| compound | space group | case | theory | remark | result |
|---|---|---|---|---|---|
| Y substituted at the Ni position in non-crystalline Ni50Ta50 | - | averaged over the different sites | RPBE on r2SCAN geometries | not checked against measurements; a learned potential made the glass; only 2 sites gave a value | substitution energy relative to bulk Y and bulk Ni 2.39 eV |
| excess Hf atom in non-crystalline TaN | - | largest-void insertion with ionic relaxation, mean of the per-site values | RPBE on r2SCAN geometries | the same calculation in r2SCAN missed its lab check; a learned potential made the glass; an estimate, as the glass settled further at some sites; single hops understate the barrier to diffusion | saddle-point energy of the lowest-barrier hop relative to bulk Hf 1.56 eV |
| cubic ordered InAs0.25P0.75 | P-43m | argon at an interstitial site (Ar_i), ordered alloy, chemical potentials referenced to the elemental phases | r2SCAN+rVV10 with HSE06 band edges | a lower state may be missing; not checked against measurements | midgap formation energy 3.49 eV; lowest-formation-energy charge state at midgap 0.00 e |
| initially bare Cu(110), then modified (added N: 11.2 per nm²) | - | recoil ejection of N from the surface, kick along the outward normal to the N atom, which has 4 N-Cu bonds to the surface and is outermost, 0.72 nm² cell at 0 K, one trajectory after a recoil of 6.331 eV | r2SCAN molecular dynamics | - | normal component of the N kinetic energy after 5.9 fs 5.40 eV; normal component of the N kinetic energy after 12.77 fs 3.29 eV; normal component of the N kinetic energy after 20.36 fs 1.68 eV; normal component of the N kinetic energy after 33.13 fs 0.99 eV; normal component of the N kinetic energy after 48.68 fs 0.73 eV; normal component of the N kinetic energy after 65.52 fs 0.61 eV |
| reaction NiCp(NO)* → Ni(NO)* + (Cp)* on Ni/Si-terminated NiSi(111) precovered with 5.2 Cl per nm² | - | surface cell area 1.16 nm² | RPBE//rev-vdW-DF2 | the layer rearranges into a higher form than its reference, and a lower one may exist; the saddle has no imaginary mode on a rigid slab; the surface itself rearranges; the search may have missed a lower arrangement of the layer; a lower path may have been missed; DFT didn't follow the whole path; the reactant is unbound in this method, so this means little | energy barrier for the surface reaction from the adsorbed initial state 2.04 eV |
| Al2O3/Si(001) interface | - | O atom (bonded to 3 Al at 1.85 to 1.96 Å; 2.8 Å from the defect's centre; 6.0 Å into the amorphous Al2O3 from the interface) at an O vacancy (charge 0; 3.8 Å into the amorphous Al2O3 from the interface) in a stack | HSE06 ΔSCF | atoms' shifts narrowly missed their lab check; one small model of the interface; includes a wider rearrangement of the stack | O 1s chemical shift from the average binding energy in the bulk-like region of the amorphous Al2O3 in the absence of the defect 0.81 eV |
| product complex of the gas-phase protolysis Hf(N(CH3)2)3Cp + HCOOH → Hf(N(CH3)2)2(HCOO)Cp + HN(CH3)2 | - | S = 0 | PBE0-D3(BJ)//ωB97X-D3(BJ) | not checked against measurements | ΔH(298 K) relative to separated reactants -137.1 kJ mol⁻¹ |
| monoclinic hafnium(IV) oxide | - | fluorine on the oxygen site paired with barium on the hafnium site (FO–BaHf), 3-coordinate O site, mean O–Hf bond length 2.08 Å, spin-only moments 1 μB (charge 0) and 0 μB (charge -1) | DFT-r2SCAN | one charge is never the lowest (negative U); such barriers missed their lab check, and real ones can be far lower | classical barrier for electron capture at charge state 0 (configuration-coordinate diagram) 0.93 eV |
| CH3CHCH2 adsorbed on the ScSi (010) face terminated by scandium and silicon (c axis shortest, b axis longest) | - | - | r2SCAN+rVV10//rev-vdW-DF2 | the same calculation in rev-vdW-DF2 missed its lab check on binding energies | harmonic Gibbs free energy of adsorption at 10 Pa and 200 °C 0.33 eV; harmonic Gibbs free energy of adsorption at 10 Pa and 300 °C 0.59 eV; harmonic Gibbs free energy of adsorption at 10 Pa and 400 °C 0.85 eV |
| gallium monophosphide | - | tin on the phosphorus site (SnP), total magnetization (μB): 1 for q = 0, 0 for q = -1 | HISS | such values missed their lab check | Franck–Condon shift dFC in charge state 0, from the geometry of charge state -1 0.25 eV; Huang–Rhys factor on the q = 0 potential energy surface, starting from the q = -1 structure 11; effective phonon energy ħΩ in charge state 0, along the 0/-1 configuration coordinate 21 meV; Franck–Condon shift dFC in charge state -1, from the geometry of charge state 0 0.32 eV; Huang–Rhys factor on the q = -1 potential energy surface, starting from the q = 0 structure 12; effective phonon energy ħΩ in charge state -1, along the 0/-1 configuration coordinate 26 meV |
| t-HfO2:Be (P42/nmc) with 3.12% Be on the cation sublattice and 1.56% charge-compensating V_O on the O sublattice | - | Hf31BeO63 SQS supercell, one configuration, matched to the polar phase's (111) plane at -2% biaxial strain, own lowest-energy orientation | HSE06 on r2SCAN+rVV10 geometries | the same calculation in r2SCAN+rVV10 missed its lab check; the tetragonal cell is distorted, and is tetragonal only on average | ΔE relative to the polar Pca2_1 film -11.5 meV per formula unit |
| TaC | Fm-3m | free-standing 1.11 nm thick (110) film, 7 atomic layers | PBEsol + non-self-consistent spin-orbit coupling on rescaled r2SCAN geometries | - | DOS at EF 0.360 states/(eV atom) |
| 4H-SiC | P63mc | Nb on Si's site, 4H polytype, charge 0, spin 1/2, on the quasi-cubic site of Si, about C1 symmetry, nucleus: Si with 4 C at 1.85 to 1.89 Å, 3.11 Å from the atom with the most spin | DFT-HSE06 | not fully relaxed; the isotropic part lacks core polarization | isotropic ²⁹Si hyperfine parameter A_iso -45.0 MHz; anisotropic ²⁹Si hyperfine constant b (A∥ = a + 2b) -2.03 MHz |
| a-InGaZnO (In:Ga:Zn = 3:1:2) | - | In atom (bonded to 5 O; 3.59 Å from the defect) at an O vacancy with one H 2.1 Å away (charge -1; as H on metal; the missing O was bonded to 3 In; the metals nearest to the vacant site are In at 1.8 Å, In at 2.1 Å, In at 2.5 Å, In at 3.7 Å and In at 3.7 Å) | DFT-r2SCAN | such values missed their lab check, which had only other elements; a learned potential made the glass; the structure isn't a minimum in HSE06; it may ionize in a larger cell; metals trap two of the electrons, and in HSE06 such forms are almost never as stable as charge +1; the sign means little, as η is near 1 | ¹¹⁵In quadrupolar coupling constant C_Q 183 MHz; electric-field-gradient (EFG) asymmetry η 0.94 |
| hexagonal lanthanum sesquioxide | P-3m1 | hydrogen at an interstitial site paired with strontium on the lanthanum site (H_i–Sr_La), charge 0, C1 symmetry, local vibrational mode: the highest of 3, mainly a stretch of O-H | HSE06 at r2SCAN's lattice | rough, as the stretch pulls hard on its neighbours | ω_harm 3603 cm^-1 |
| a-InGaZnO (In:Ga:Zn = 1:3:2) | - | Zn atom (bonded to 5 O; to 4 O without the defect; 2.50 Å from the defect) at an O vacancy holding two H (charge +2; as one H on metal and a hydroxyl; the missing O was bonded to 1 Ga and 3 Zn; nearest metals Zn at 1.8 Å, Zn at 1.9 Å, Ga at 2.2 Å, Zn at 2.9 Å and Ga at 3.3 Å) | LAK on r2SCAN geometries | such values missed their lab check; a learned potential made the glass | ⁶⁷Zn C_Q -9.1 MHz |